{"compound": "bulk SiGe (F-43m) in which 0.926% of the silicon sites are occupied by gallium (impurity density 2.2×10²⁰ cm⁻³)", "system": "ordered alloy, periodic array of neutral dopants, at the undoped r2SCAN lattice, no spin-orbit coupling", "method": "r2SCAN meta-GGA", "remark": "not checked against measurements", "number of free holes per dopant atom": 1}
{"compound": "pristine Ru(0001)", "system": "reaction HfCp(NMe2)3 → C11H22HfN3* + H* (by C-H scission; HfCp(NMe2)3 = (cyclopentadienyl)tris(dimethylamido)hafnium) at a full inhibitor layer of diethyl sulfide (bound by Et2S → C2H5S* + C2H5*; 2.5 per nm²), 1.57 nm² cell, gas at 10 Pa", "method": "transition-state theory on rev-vdW-DF2//r²SCAN+rVV10", "remark": "not checked against measurements; an unconfirmed saddle; the inhibitors move aside, over an unknown barrier; with estimated vibrations", "Arrhenius activation energy of the reaction from the adsorbed state at 250 °C [eV]": 1.10, "decadic logarithm of the rate coefficient in s⁻¹ for reaction out of the adsorbed state at 250 °C": -2.2, "lg(k_rev/s⁻¹), T = 250 °C": 11.3, "base-10 logarithm of the reactive sticking coefficient, 250 °C": -15.0}
{"compound": "ScCu2 intermetallic", "space_group": "I4/mmm", "method": "r2SCAN meta-GGA", "length of lattice vector a [Å]": 3.2691, "unit cell dimension c [Å]": 8.3282}
{"compound": "uncovered (111) face of CoSi2 with a terminal silicon–cobalt–silicon trilayer", "system": "C atom (bonded to 3 H and C; one of 2 alike) of intact adsorbed iPrOH, coverage 0.91 per nm²", "method": "r²SCAN on r²SCAN+rVV10 geometries", "ground-state q_Bader(C) [e]": 0.00, "range of initial-state C 1s core-level shifts among like atoms (max − min) [eV]": 0.17}
{"compound": "isolated slab with 6 metal-atom layers built from bulk antipolar Pbca ZrO2 in the (100) orientation", "system": "indexed on a 10.1 × 5.3 × 5.1 Å cell, with 3 H2O taken up on each face per 27 Å² cell", "method": "LDA on r²SCAN+rVV10 geometries", "remark": "not checked against measurements", "energy with respect to the bulk monoclinic (P21/c) phase and isolated H2O at 0 K [meV per cation]": -251.6, "energy of the parent bulk crystal relative to the bulk monoclinic (P21/c) phase [meV per cation]": 26.4}
{"compound": "conversion of adsorbed AlH(CH3)2F and adsorbed IrF5 into adsorbed Ir(CH3)F5 and adsorbed AlH(CH3)F on Al/Ir-terminated IrAl(110)", "method": "harmonic transition-state theory on rev-vdW-DF2", "remark": "this method missed its lab check on barriers; a bond is so stretched that an adsorbate may be little more than its pieces; the barrier may be far too high, as the path may not begin at the reactant's lowest pose; only an estimate, as no saddle converged", "log10 of the forward rate constant in site⁻¹ s⁻¹ at 200 °C and unit coverages": -5.9, "log10 of the forward rate constant in site⁻¹ s⁻¹ at 300 °C and unit coverages": -2.4, "log10 of the forward rate constant in site⁻¹ s⁻¹ at 400 °C and unit coverages": 0.1, "300 °C reverse rate constant per site at unit coverages, log10(k/s⁻¹)": 4.2}
{"compound": "gas-phase elimination of the NCO⁻ anion from P(NCO)3⁻ to leave P(NCO)2", "method": "ωB97M-V//ωB97X-D3(BJ)", "remark": "not checked against measurements", "fragmentation energy at 0 K [eV]": 0.91}
{"compound": "an interstitial N2 molecule in amorphous InGaZnO4 of low density (5.24 g/cm³)", "system": "at a site beside a void where it rests at charge 0 as an N2 molecule, with N bonded to Zn at 2.26 Å, and N bonded to no metal, Fermi level at the conduction band minimum, against N2 gas", "method": "HISS", "remark": "a learned potential made the glass; not checked against measurements; without dispersion; one site in one model", "defect formation energy, q = 0 [eV]": 0.13}
{"compound": "FeSi2 (amorphous)", "system": "melt-quenched, begun with parallel moments, atoms at rest, two spin channels in parallel", "method": "LDA + Kubo-Greenwood on PBEsol geometries", "remark": "the same calculation in PBEsol missed its lab check on glasses; spin mixing could raise it; the true value may be far higher, owing to localization; it may even be an insulator; such Si-rich glasses come out far too low; functionals differ widely on it; a learned potential made the glass", "ρ0 [μΩ-cm]": 744}
{"compound": "amorphous In-Ga-Zn-O (In:Ga:Zn = 1:4:1)", "system": "Ga atom (bonded to 4 O; 2.54 Å from the defect) at an O vacancy (charge +2; the missing O was bonded to 1 In and 2 Ga; nearest metals Ga at 2.1 Å, Ga at 2.3 Å, Ga at 2.5 Å, In at 2.9 Å and Ga at 2.9 Å)", "method": "HSE06 on r²SCAN geometries", "remark": "such values missed their lab check; a learned potential made the glass; the sign means little, as η is near 1", "⁷¹Ga quadrupole coupling constant (C_Q) [MHz]": -7.2}
{"compound": "Si(001)-(2×1):Cl surface", "system": "band of the Ge-Cl stretch of Cl bonded to Ge (one mode per cell) at the reacting site before the step SiCl2(g) + Cl* → SiCl3* (at a surface Ge atom next to Si), 2.4 nm² cell", "method": "rev-vdW-DF2", "wave number (harmonic) [1/cm]": 383}
{"compound": "ordered Hf0.5Zr0.5O2", "space_group": "Cmmm", "system": "substitutional silicon impurity at the oxygen site (SiO), on the 4g site with 1 Hf + 2 Zr neighbours at a mean 2.10 Å", "method": "r2SCAN meta-GGA", "remark": "the spin is unsure", "unpaired electron number in the q = +6 state": 0.0, "unpaired electron number in the q = +4 state": 0.0, "unpaired electron number in the q = 0 state": 0.0, "unpaired electron number in the q = -2 state": 0.0, "unpaired electron number in the q = -3 state": 1, "local magnetic moment on the Si atom in charge state -3, within its PAW sphere [Bohr magnetons]": -0.02}